Computed values

1. amorphous HfO2 with 6.7×10¹⁴ OH/cm², reaction C3H9OSi* + H2O → C3H10OSi + OH* at a full inhibitor layer of (dimethylamino)trimethylsilane (bound by SiMe3(NMe2) + H* → SiC3H9* + C2H7N; 2.5 per nm²), 1.19 nm² cell: r²SCAN+rVV10 (remark: one patch of a glass that a learned potential made) d_O-Hf (new bond, product state) 1.95 Å